Calculations on the reaction MoI4(g) + 3 SiH3N(CH3)2(g) → MoSi2(s) + SiI4(g) + 3 HN(CH3)2(g) + 3 H2(g) with CCSD(T) with measured sublimation enthalpies and rev-vdW-DF2's formation energy of the solid yield a ΔH_rxn(298 K) of -3.43 eV.
With HISS + transition-state theory with a kT/h prefactor, we obtain for normal Zn-O bond near the interface of a-HfO2 on a-In3GaZn2O8 (0.9 Å into the amorphous HfO2 from interface 1, total charge 0, reaction: among the atoms of Zn-O + HF, a step that breaks O-H and Hf-O and forms Zn-O, O-Hf and O-H) (remark: one path at one site in one model; a more direct path may be much lower; more than one step, with one saddle converged; not checked against measurements) a log10(kf/s⁻¹) with zero-point energy correction at 125 °C of -2.1, a log10(kf/s⁻¹) with zero-point energy correction at 400 °C of 4.3, a log10 of the backward rate constant in s⁻¹, including ZPE correction, at 125 °C of -10.0 and a log10 of the backward rate constant in s⁻¹, including ZPE correction, at 400 °C of -0.4.
Calculations on gaseous Y(OH)2⁺ (singlet, cation of: dihydroxoyttrium) with ωB97X-D3(BJ) yield an Y–O interatomic distance (central atom to ligand) of 1.945 Å and an O-Y-O bond angle of 118 degrees.
Calculations on the reaction Sr* + 2 F* + 2 H(Me2amd)(g) → Sr vacancy + Sr(Me2amd)2(g) + 2 HF(g) (Me2amd = N,N'-dimethylacetamidinate) at a top Sr atom (originally bonded to 7 F) on SrF2(111) (1.29 nm² cell) with RPBE//r2SCAN+rVV10 (remark: r2SCAN+rVV10 missed its lab check on which materials etch) yield an overall reaction energy per removed atom of 6.15 eV.
Calculations on the reaction O-H* + MoCl5 → O-MoCl4* + HCl at a full inhibitor layer of butyltrihydroxysilane (bound by Si(nBu)(OH)3 + H* → SiC4H11O2* + H2O; 2.8 per nm²) on amorphous SiO2 with 4.1 OH per nm² (1.45 nm² cell) with r2SCAN+rVV10 (remark: one patch of a glass that a learned potential made; the slab has a lower form) yield a r‡(H–Cl) for the reacting atoms of 1.44 Å, a r‡(Mo–O) for the reacting atoms of 2.03 Å, a r‡(O–H) for the reacting atoms of 1.38 Å and a r‡(Mo–Cl) for the reacting atoms of 2.62 Å.
Calculations on an isolated Ru⁰–Rh⁰ atom pair (lowest electronic state found, classical scattering by the repulsive part of the potential, by centre-of-mass energy) with scalar-relativistic r2SCAN (remark: not checked against measurements) yield a momentum transfer cross-section σmt at a collision energy of 100 eV of 4.46 Å², a momentum transfer cross-section σmt at a collision energy of 300 eV of 3.02 Å², a momentum transfer cross-section σmt at a collision energy of 1000 eV of 1.79 Å² and a momentum transfer cross-section σmt at a collision energy of 3000 eV of 0.981 Å².
Calculations on a bilayer of α-In2Se3-type Ga2Se3 (fourfold side down) midway between AbBcA BaAcB and AbBcA CbBaC stacking (sites lettered from the bottom, anions in capitals) with rev-vdW-DF2 (remark: not checked against measurements; rough, as the gap is nearly or fully closed; sensitive to the choice of valence shells) yield an energy relative to AbBcA BaAcB stacking of 16.67 meV per unit cell and a van der Waals gap (distance between facing atomic planes) of 3.284 Å.
Calculations on 4H-SiC (P63mc) with Ga on 2.08% of the C sites (1.0×10²¹ cm⁻³) (periodic array of neutral dopants, site beside 4 Si (hexagonal), at the undoped r2SCAN lattice, site symmetry 3m, no spin-orbit coupling) with LAK on r2SCAN geometries (remark: not checked against measurements; another form is close in energy, and other methods may prefer it; one dopant per cell can't show mixed charge states) yield a free carriers per dopant in the host bands of 0.00.
Calculations on off-center C on Al's site in copper dialuminide (CuAl2) (space group I4/mcm) with GGA-PBEsol (remark: not checked against measurements) yield a relative formation energy of C (most stable site = 0) under extreme Cu-rich conditions, at which a native defect forms at no energy cost of 1.01 eV, a relative formation energy of C (most stable site = 0) under extreme Al-rich conditions, at which a native defect forms at no energy cost of 1.45 eV and a ΔEf relative to the most stable C site (midpoint chemical potentials) of 1.23 eV.
With ωB97M-V//ωB97X-D3(BJ), we obtain for the gas-phase dissociative ionization e⁻ + SiMeI → SiI⁺ + CH3 + 2 e⁻ (remark: not checked against measurements) a 0 K thermochemical limit for the reaction of 10.19 eV.
Calculations on antipolar o-Hf0.5Zr0.5O2 (Pbca) containing 6.25% La and 6.25% Al on a cation basis plus compensating V_O on 3.12% of the O sublattice (stress-free, one quasi-random Hf14Zr14La2Al2O62 cell) with r2SCAN+rVV10 yield an effective coordination number of Al of 5.3, an average length of bonds to Al of 1.933 Å, an effective coordination number of O of 3.3 and an average length of bonds to O of 2.123 Å.
Calculations on gaseous HfH2Cl2 (name: dichlorodihydridohafnium) with r2SCAN-D4//ωB97X-D3(BJ) (remark: not checked against measurements) yield an IP_vert of 10.79 eV, an adiabatic ionization potential with rearrangement of the cation of 8.99 eV, an electron affinity (vertical) of 0.71 eV, an adiabatic electron affinity Eea of 0.93 eV and a vertical electron detachment energy of the anion of 1.54 eV.
With r2SCAN+rVV10, we obtain for the band of the bend of SiH bonded to two Ge and Si (mixed with the bend of SiH bonded to three Ge; 5 modes per cell) on Si0.5Ge0.5(100)-(2×1), with one H on each dimer atom (1.2 nm² cell) (remark: one random arrangement of the alloy) a harmonic frequency ω of the band's lowest-frequency mode of 605 cm^-1 and a highest harmonic normal-mode frequency within the band of 622 cm^-1.
With ωB97M-V//ωB97X-D3(BJ), we obtain for the gas-phase reaction e + AlHCl → AlCl + H⁺ + 2e (remark: not checked against measurements) a 0 K thermochemical limit for the reaction of 14.79 eV.
Calculations on the reaction La-O + H2O → La-OH + H-O of one molecule with one La-O bond in LaAlO3 in non-crystalline form (at one 2.5 Å bond picked for a low transition state, with the attacked La bonded to 6 O, and the leaving O to 1 Al and 3 La at angles of 91°, 111° and 141° to the bond) with r2SCAN+rVV10 (remark: barely checked against measurements; a learned potential made the glass; other bonds change too; probably about 0.2 eV too low, to judge by coupled cluster on molecules; the search is unsure in glasses with a metal; next to no barrier is left with zero-point energy; the attacked bond doesn't fully break) yield an energy barrier relative to the most stable pre-reaction complex at the bond of 0.04 eV.
Calculations on a Zn atom (bonded to 5 O; 3.64 Å from the defect) at an O vacancy holding one H (charge -1; as H on metal; the missing O was bonded to 2 In and 2 Zn; nearest metals Zn at 1.9 Å, Zn at 2.0 Å, In at 2.2 Å, In at 2.4 Å and Zn at 3.3 Å) in amorphous In-Zn-O with In:Zn = 1:2 with r²SCAN (remark: such values missed their lab check; a learned potential made the glass; it may ionize in a larger cell; metals trap two of the electrons, and in HSE06 such forms are almost never as stable as charge +1) yield a nuclear quadrupole coupling constant C_Q of ⁶⁷Zn of -23.3 MHz and a ηQ of 0.39.